Calculations on an O atom (of a hydroxyl; neighbours In at 2.13 Å (which has 6 O), In at 2.13 Å (5 O); H at 0.972 Å; 0.97 Å from the defect) at interstitial H (charge +1; as a hydroxyl; nearest metals In at 2.6 Å, In at 2.7 Å, Zn at 2.8 Å, Zn at 3.0 Å and In at 3.1 Å) in amorphous InGaZnO4 of low density (5.53 g/cm³) with HSE06 on r2SCAN geometries (remark: such values missed their lab check; a learned potential made the glass) yield a C_Q (e²qQ/h) of ¹⁷O of -6.57 MHz and an asymmetry ηQ of the quadrupole coupling tensor of 0.85.